{"compound": "barium titanium oxide (BaTiO3)", "space_group": "No. 6", "system": "neutral v_Ba defect, 30-atom supercell, referenced to the pure elements", "method": "MACE-MPA-0 (machine-learned potential)", "E_form [eV]": 8.23}
{"compound": "ordered NbS1.5Se0.5", "space_group": "No. 156", "system": "neutral v_S defect (site 3 of 3), 24-atom supercell, referenced to the pure elements", "method": "PBE+D3(BJ)", "E_form [eV]": 2.84}
{"compound": "Sn2GeSiO8", "space_group": "C2", "system": "neutral Li interstitial, 24-atom cell, from the pure elements", "method": "LAK", "remark": "doubtful: it includes the strain energy of another functional's geometry", "E_form [eV]": 0.76}
{"compound": "PdTaNbS6", "system": "neutral Pd_S defect (site 1 of 6) in a sheet, 27-atom supercell, referenced to the pure elements", "method": "PET-OMat-S (machine-learned potential)", "E_form [eV]": 1.92}